diamond-cubic Ge [Fd-3m], Ga on Ge's site next to In on Ge's site, net spin 0 μB at charge 0 and 1 μB at charge -1 | DD-r²SCAN (remark: the pair isn't bound at some charges; such values missed their lab check) | E_em for electron capture at q = 0 (vertical, if radiative): 0.52 eV | optical ionization energy (vertical) for hole detrapping from charge 0: 0.18 eV
C on Ga's site with added H near the interface of Si3N4 on the polar faces of GaN, d = 0.5 Å into GaN, interface 1: Ga-polar GaN(0001)/Si3N4 | r2SCAN meta-GGA (remark: one site in one model; includes a wider rearrangement of the stack; not checked against measurements) | hydrogen binding energy (> 0 if bound) relative to the interstitial 4.9 Å within GaN, E_F at the CBM of GaN: 2.67 eV
wurtzite GaN [P63mc], Fe on Ga's site next to Sc on Ga's site, charge 0, spin 5/2, about C1 symmetry, nucleus: N with 3 Ga at 1.94 to 1.95 Å and 1 Fe at 1.97 Å, 1.97 Å from the atom with the most spin, mean of 2 alike | HSE06 hybrid DFT | isotropic part of the nitrogen-14 hyperfine tensor: 4.89 MHz | nitrogen-14 anisotropic hyperfine parameter (A∥ − a)/2: 0.94 MHz | ¹⁴N nuclear quadrupole coupling constant: -0.76 MHz | asymmetry parameter η: 0.08 | net unpaired spin inside the atomic Voronoi polyhedron: 0.159 electrons | s-orbital spin population in the atom's PAW sphere: 0.009 electrons
P42/nmc ZrO2 containing 3.12 cation% Mg, compensating O vacancies on 1.56% and further uncompensated O vacancies on 3.12% of the O sites, 0 GPa, Zr31MgO61 quasirandom supercell, single configuration | HSE06 on r²SCAN+rVV10 geometries (remark: not checked against measurements) | ΔE_HOMO relative to the polar Pca2_1 phase, aligned at the anions: 0.63 eV | CBM relative to the polar Pca21 phase's CBM, anion-aligned: 0.07 eV
bare Cu(100), ordered monolayer of C6H6O (R-OH → RO* + ½ H2, R = phenyl) | rev-vdW-DF2 (remark: not checked against measurements; a small difference, which magnifies errors) | energy change per molecule added on taking the packing density from 3.94 to 4.51 per nm² (negative if energy is released): -0.3 eV | energy change per molecule added on taking the packing density from 4.51 to 5.26 per nm² (negative if energy is released): -0.3 eV
dipalladium silicide [P-62m], Cl at a vacancy trap on the Si sublattice, most stable of the nonequivalent Si vacancy sites, Cl neighboring 9 Pd | r2SCAN meta-GGA (remark: not checked against measurements) | E_b of interstitial Cl to the vacancy (no ZPE, E_b > 0 for attraction): 2.38 eV | E_b of interstitial Cl to the vacancy (with ZPE, E_b > 0 for attraction): 2.37 eV
a-SiO2 (normal density, bond-switching model), reaction Si-O + HCl → Si-Cl + H-O of one molecule with one Si-O bond, one representative site, d(Si–O) = 1.62 Å, ∠Si–O–Si = 156°, attacked Si bound to 4 O, leaving O to 2 Si | PBE0-D3(BJ) on r²SCAN+rVV10 geometries (remark: barely checked against measurements; the glass is a bond-switching model; probably about 0.2 eV too low, to judge by coupled cluster on molecules; the attacked bond doesn't fully break) | barrier height ΔE‡ relative to the infinitely separated molecule and glass: 1.71 eV | E_TS − E(lowest state of the molecule beside the bond): 2.12 eV
monoclinic ZrO2 [P21/c], Cl on O's site next to Nb on Zr's site, charge +1, spin 1/2, on the O site with 3 Zr at a mean 2.09 Å, about C1 symmetry, nucleus: O with 1 Nb at 2.12 Å and 3 Zr at 2.18 to 2.43 Å, 2.12 Å from the atom with the most spin | r²SCAN on HSE06 geometries | C_Q(¹⁷O): 1.84 MHz | net unpaired spin inside the atomic Voronoi polyhedron: 0.018 electrons
a regular O atom near the interface of amorphous Al2O3 on SnO(001), 2.6 Å into the amorphous Al2O3 from interface 2, total charge +1, reaction: O-H → H on another O, sought towards the channel's middle | r²SCAN+rVV10 (remark: one path at one site in one model; only H's modes are counted, with one too many at the saddle; not checked against measurements) | ZPE(TS) − ZPE(initial state), H isotope: -0.093 eV | ZPE(TS) − ZPE(initial state), D isotope: -0.066 eV | zero-point energy correction to the reverse barrier for hydrogen: -0.079 eV | ΔZPE of the reverse barrier with deuterium: -0.056 eV | change in reaction energy due to zero-point energy, for hydrogen: -0.014 eV | ZPE correction to the reaction energy (D): -0.010 eV
reaction Hf(CH3)Cp2* → HfCp2* + CH3* on Hf/N-terminated HfN(100) | RPBE//rev-vdW-DF2 (remark: the saddle has no imaginary mode on a rigid slab) | forward barrier E_a,fwd, referenced to the adsorbed reactant: 0.38 eV
amorphous HfO2 on amorphous In3GaZn2O8, Hf atom (bonded to 6 O at 1.96 to 2.41 Å; 2.1 Å from the defect's centre; 5.2 Å into the amorphous HfO2 from the other interface) at an O vacancy (charge 0; 5.5 Å into the amorphous HfO2 from the interface) in a stack | r²SCAN ΔSCF on HSE06 geometries (remark: atoms' shifts narrowly missed their lab check; one small model of the interface; the frozen core made Hf's shifts 21% too large in test molecules) | Hf 4f BE shift (reference: mean peak position inside the amorphous HfO2, defect absent): -1.03 eV
pristine monoclinic HfO2(-111), F atom (bonded to C, and to Hf of the surface) of intact adsorbed CHF3, θ = 0.76 nm⁻² | HSE06 ΔSCF on r²SCAN+rVV10 geometries (remark: its lab check passed, but had no case like this) | E_B(F 1s) (adsorbate-free surface E_vac = 0, calibrated to one experimental line): 693.83 eV
ZrSiO4 [I41/amd], Y on Zr's site next to Y on Zr's site, charge -1, spin 1/2, about Cs symmetry, nucleus: Zr with 8 O at 2.12 to 2.30 Å, 4.1 Å from the atom with the most spin | PBEsol on HSE06 geometries (remark: the isotropic part lacks core polarization) | axial hyperfine parameter b of ⁹¹Zr (defined by A∥ = a + 2b): -0.18 MHz
hydroxylated wurtzite ZnO(0001), with 5.6 bridging OH per nm², surface Zn atom (bonded to 3 O, and to Cl of the adsorbate; 1.3 Å below the adsorbate-free surface's top heavy atom) beside the adsorbed product of the step O-SnCl3* + H2O → O-SnCl2(OH)* + HCl (earlier: SnCl4 binds at O-H and loses Cl as HCl), coverage 0.92 per nm² | r²SCAN ΔSCF on r²SCAN+rVV10 geometries (remark: its lab check passed, but had no case like this; the slab has an unscreened polarization field; the product may have lower forms) | final-state relaxation term in BE(Zn 2p3/2) − BE(substrate Zn 2p3/2): 0.04 eV
amorphous Ga-Zn oxide (Ga:Zn = 1:1), Zn atom (bonded to 4 O; 3.40 Å from the defect) at an O vacancy holding one H (charge -1; as H on metal; the missing O was bonded to 2 Ga and 1 Zn; nearest metals Ga at 1.2 Å, Ga at 1.7 Å, Zn at 2.7 Å, Ga at 3.5 Å and Zn at 3.6 Å) | HSE06 on r²SCAN geometries (remark: such values missed their lab check; a learned potential made the glass; metals trap two of the electrons) | C_Q(⁶⁷Zn): 23.7 MHz
alpha-diarsenic tritelluride, interstitial Pt | DD-RSH-CAM | nearest-neighbour distance d_NN of Pt (neighbour: As), charge +3: 2.46 angstrom | nearest-neighbour distance d_NN of Pt (neighbour: As), charge +2: 2.45 angstrom | nearest-neighbour distance d_NN of Pt (neighbour: As), charge +1: 2.45 angstrom | nearest-neighbour distance d_NN of Pt (neighbour: As), charge 0: 2.45 angstrom
elemental silicon-I, substitutional Cl impurity, charge 0, spin 1/2, about C1 symmetry, nucleus: Si with 3 Si at 2.31 Å, 4.35 Å from the atom with the most spin | HSE06 hybrid DFT (remark: may be spin-contaminated; rough, as it's sensitive to the k-mesh; the isotropic part lacks core polarization) | Fermi-contact hyperfine coupling a for silicon-29: 111 MHz | anisotropic ²⁹Si hyperfine constant b (A∥ = a + 2b): 44.6 MHz
first transition state in the aqueous cleavage of the Si-O bond of Si(OH)2-O in the ring Si(OH)2O(SiH2O)2 (a cluster model of strained SiO2) by two HF, 3 further explicit waters, etchant at 1 mol/L, its parts already together, associative path; at this point: Si-F forms | B3LYP-D4/C-PCM | internuclear distance of the scissile Si–O bond to the leaving group: 1.648 angstrom | imaginary frequency (absolute value): 149 1/cm | Si···F distance for the bond being formed: 2.143 angstrom | angle of the bond being formed to the leaving-group bond: 83 °
amorphous In-Zn oxide (In:Zn = 1:2), O atom (bonded to 1 In and 3 Zn; 3.59 Å from the defect) at an O vacancy (charge +2; the missing O was bonded to 1 In and 3 Zn; nearest metals Zn at 1.8 Å, In at 2.5 Å, Zn at 2.5 Å, Zn at 2.6 Å and In at 3.3 Å) | HSE06 on r²SCAN geometries (remark: such values missed their lab check; a learned potential made the glass; includes a lasting rearrangement of the glass) | C_Q (e²qQ/h) of ¹⁷O: 1.84 MHz
SiHF2* → SiHF* + F* step on ZrSi2(021) with Si termination and axes c < a < b | harmonic transition-state theory on optB88-vdW//rev-vdW-DF2 (remark: the same calculation in rev-vdW-DF2 missed its lab check on barriers) | log10 k_f(200 °C) in s⁻¹: 2.1 | log10 k_f(300 °C) in s⁻¹: 3.9 | log10 k_f(400 °C) in s⁻¹: 5.1 | 300 °C reverse rate constant per site at unit coverages, log10(k/s⁻¹): 3.9
reaction RuF* → Ru* + F* on Ru/Si-terminated CsCl-type RuSi(110) precovered with 14.4 Ru per nm², surface cell area 0.97 nm² | r²SCAN+rVV10//rev-vdW-DF2 (remark: this method puts whole depositions too far uphill; the surface itself rearranges; the program warned about an electronic state) | reaction energy E_rxn, non-interacting separate adsorbates: -0.23 eV
Mo(N(CH3)2)4 adsorbed on Mo(321) precovered with 3.0 N(CH3)2 per nm², surface cell area 1.67 nm² | rev-vdW-DF2 | q_Bader(ads): -0.92 e | adsorbate-induced work function change: -0.25 eV | wavenumber of the stiffest harmonic adsorbate mode: 3064 1/cm
β-Si3N4(0001) functionalized with NH2 at 6.0/nm² and NH at 6.0/nm², band of the bend of CH bonded to two C (the 3rd highest in wavenumber of 9 such; 2 modes per cell) at the reacting site after the step N-H* + SiPh(OMe)3 → N-SiPh(OMe)2* + MeOH, cell area 1.5 nm² | r²SCAN+rVV10 (remark: such values missed their lab check in r2SCAN+rVV10; the product may have lower forms) | intensity-weighted band centre (harmonic): 1205 1/cm | harmonic frequency ω of the deuterated analog (D for H): 884 1/cm
hydroxylated β-Ga2O3(010) at a terminal OH coverage of 5.8 nm⁻² and a bridging OH coverage of 5.8 nm⁻², Cl atom (in Cl5Si2; bonded to Si; one of 4 alike) of the adsorbed product of the step O-H* + Si2Cl6 → O-Si(SiCl3)Cl2* + HCl (SiCl3 = trichlorosilyl), θ = 0.73 nm⁻² | HSE06 ΔSCF on r²SCAN+rVV10 geometries (remark: not checked against measurements; the product may have lower forms) | Cl 2p3/2 binding energy shift relative to Cl bonded to Si in gas-phase Si2Cl6: -1.45 eV